amorphous GaZnO_x (Ga/Zn = 1/2), Zn atom (bonded to 3 O and 1 H; to 4 O without the defect; 1.76 Å from the defect) at an O vacancy with one H 3.9 Å away (charge -1; as H on metal; the missing O was bonded to 1 Ga and 3 Zn; the metals nearest to the vacant site are Zn at 1.5 Å, Zn at 1.6 Å, Zn at 1.8 Å, Zn at 2.0 Å and Zn at 3.3 Å) | HSE06 on r2SCAN geometries (remark: such values missed their lab check; a learned potential made the glass; metals trap two of the electrons, and in HSE06 such forms are almost never as stable as charge +1) | electric quadrupole interaction constant C_Q(⁶⁷Zn) -25.1 MHz